First-principles data

r2SCAN gives a (100)-oriented NaCl-type strontia surface (terminated by SrO over SrO) a surface formation energy of 0.62 J/m².
r2SCAN+rVV10 predicts that a (011)-oriented triclinic C24H28B2CaN16O2 surface in P-1, No. 2 (terminated by H (out of C2H2N) over CHN (out of C3H3N), a half-occupied layer of C2N2, C2H2 (out of C3H3N), H, H, C2H2, C2HN (out of C2H2N) and N) has an occupied surface-state level above the bulk VBM of 0.80 eV and an average surface stress (fxx + fyy)/2 (positive in tension) of 0.3 N/m.
HSE06 predicts that a (01-1)-oriented triclinic In4Sn3O12 surface in P1, No. 1 (terminated by O over O and 3 O, from the bulk band edges) has an IP of 7.98 eV.
r2SCAN gives a (100)-oriented tetragonal InPS4 surface in I-4, No. 82 (terminated by S over S and InP) an outward relaxation of surface S atoms relative to the slab center of -0.11 Å.
HSE06 predicts that O-site Cl neighboring Zn-site Na (ClO–NaZn) in zinc(II) oxide (remark: a level of Na_Zn may be missing) has a binding energy (EF at the VBM, energy cost of separating the pair) of 0.68 eV, a binding energy (EF at midgap, energy cost of separating the pair) of 0.68 eV, a binding energy (EF at the CBM, energy cost of separating the pair) of 0.68 eV and a binding energy (neutral defects, energy cost of separating the pair) of 3.21 eV.
r2SCAN predicts that a (110)-oriented orthorhombic Ba3Nb16O23 surface in Cmmm, No. 65 (terminated by O over Ba and NbO) has a work function Φ of 2.50 eV.
r2SCAN with HSE06 band edges predicts that Sc-site Zr (ZrSc) in cubic scandia in Ia-3, No. 206 (Wyckoff site 8a, x = 0, y = 0, z = 0) has a zero-phonon line for hole capture in charge state 0 of 4.91 eV, a relaxation energy E_rel (hole capture, initial charge 0) of 0.89 eV, a mean phonon energy ħω for hole capture at q = 0 of 71 meV, a lower bound to the Huang-Rhys S factor for hole capture at a centre in charge state 0 of 12.6, a classical NMP hole-capture barrier (initial charge state 0) of 4.52 eV and a photoluminescence peak energy for radiative recombination of a valence-band hole with the defect in charge state 0 of 4.02 eV.
r2SCAN with HSE06 band edges predicts that S on F's site in AgAuF4 in I4/mcm has a number of unpaired electrons in the +1 charge state of 2, a number of unpaired electrons in the 0 charge state of 1 and a number of unpaired electrons in the -1 charge state of 0.00.